First-principles data

Calculations on tetragonal ScCuBa$_2$O$_4$ (No. 123) with TASK yield a theoretical band gap of 3.09 eV. Calculations on tetragonal AuCu$_2$Y$_4$Sb$_8$ (No. 115) with r2SCAN+rVV10 yield a theoretical band gap of 0.00 eV. Calculations on ScO2 (C2/m) with an optimally tuned hybrid yield a theoretical band gap of 5.99 eV. Calculations on orthorhombic RbPO$_2$F$_2$ (No. 62) with DFT (r2SCAN) yield a theoretical band gap of 6.16 eV. Calculations on rhombohedral Y$_6$PoO$_{12}$ (No. 148) with r2SCAN+rVV10 yield a theoretical band gap of 1.81 eV. Calculations on BiScO4 (P2/c) with DD-r2SCANH with spin-orbit coupling yield a theoretical band gap of 3.14 eV. With hybrid DFT (HSE06), we obtain for rhombohedral TaNaN$_2$ (No. 166) a theoretical band gap of 2.29 eV. Calculations on trigonal GaGeSb (No. 164) with r2SCAN+rVV10 yield a theoretical band gap of 0.00 eV. With DFT (r2SCAN), we obtain for tetragonal Zn$_2$Cu$_9$Sr (No. 141) a theoretical band gap of 0.00 eV. With hybrid DFT (HSE06), we obtain for trigonal HfMnI$_6$ (No. 163) a theoretical band gap of 2.82 eV. With hybrid DFT (HSE06), we obtain for cubic Al$_3$InAs$_4$ (No. 215) a theoretical band gap of 2.18 eV. With r2SCANh, we obtain for monoclinic Cu$_2$SiSe$_3$ (No. 9) a theoretical band gap of 1.38 eV.